When the H-Al pair (H(i)–Al(Mg)) in MgO (charge +1, spin 1/2, about Cs symmetry, nucleus: Mg with 1 H at 1.87 Å and 6 O at 2.07 to 2.20 Å, 1.87 Å from the atom with the most spin, mean of 2 alike) is calculated with DD-PBE0 on HSE06 geometries (remark: this charge is never the stable one), the C_Q(²⁵Mg) is -1.65 MHz and the ∫(ρ↑ − ρ↓) dV over the atom's Voronoi cell is -0.001 electrons.
When Hf on the Al site (Hf(Al)) in cubic ordered Ga0.75Al0.25P in P-43m, no. 215 (an ordered alloy) is calculated with DFT-HSE06 (remark: spin-orbit coupling matters here, and is left out; less sure for a partly filled d or f shell; a charge may not be stable; this method missed its lab check), the (0/1−) thermodynamic transition level above the valence band edge is 2.22 eV and the (0/1−) thermodynamic transition level below the conduction band edge is 0.07 eV.
We ran DD-RSH-CAM on Si at an interstitial site (Si(i)) in cubic ordered Mg0.25Zn0.75Se in P-43m, no. 215 (an ordered alloy) (remark: a lower state may be missing; a charge may not be stable; this method missed its lab check) and found that its (2+/1+) thermodynamic transition level above the valence band edge is 2.01 eV, its (2+/1+) thermodynamic transition level below the conduction band edge is 1.37 eV, its (1+/0) thermodynamic transition level above the valence band edge is 2.03 eV, its (1+/0) thermodynamic transition level below the conduction band edge is 1.34 eV, its (0/1−) thermodynamic transition level above the valence band edge is 3.19 eV and its (0/1−) thermodynamic transition level below the conduction band edge is 0.18 eV.
When the etch step (*N)SnF3 + HF(g) + H2O(g) → *NH + H2O(g) + SnF4(g) (HF breaking the last Sn-N back bond, with H2O as the proton's relay; once the site has reacted with 2 HF; Sn in place of the reacting Si atom; the site also has a dative bond to *NH; the site also has a dative bond to *NH2) on (0001) face of beta-Si3N4 carrying 6.0 NH2 and 6.0 NH groups per square nanometer (1.50 nm² cell) is calculated with RPBE//r2SCAN+rVV10 (remark: r2SCAN+rVV10 missed its lab check on barriers; a higher saddle may lie on the way; the saddle covers only part of the step), the ΔE_overall (maximum of later-state minus earlier-state energy, incl. desorption) is 1.65 eV.